FeCu2Se4 in Imma by HSE06 => theoretical band gap 0.00 eV
CuNiCr4Se8 in F-43m by HSE06 => theoretical band gap 0.00 eV
InCu2La5 in I4/mcm by r2SCAN => theoretical band gap 0.00 eV
PtSnS4 in P2/m by GW (G₀W₀@r2SCAN) => theoretical band gap 1.89 eV
Ba2Sb2S5 in Ima2 by HSE06 => theoretical band gap 1.45 eV
Ni8PdPt6 in C2/m by r2SCAN => theoretical band gap 0.00 eV
CrCoY2O6 in P21/c by HSE06 => theoretical band gap 3.26 eV
Ir3Ni2Y in P6/mmm by HSE06 => theoretical band gap 0.00 eV
UCuLi2S4 in P2/m by HSE06 => theoretical band gap 0.55 eV
CeNa8O6 in R-3 by HSE06 => theoretical band gap 4.35 eV
TbPbKBr6 in P-31c by HSE06 (remark: 4f levels left out) => theoretical band gap 5.01 eV
AlPd2Ca2 in Immm by r2SCAN => theoretical band gap 0.00 eV
antiperovskite PbCa3O by HSE06 => theoretical band gap 0.41 eV
rubidium germyl in P21/m by HSE06 => theoretical band gap 3.17 eV
V2Sc in I4/mmm by r2SCAN => theoretical band gap 0.00 eV
LiBa3PtO6 in R-3c by r2SCAN => theoretical band gap 0.00 eV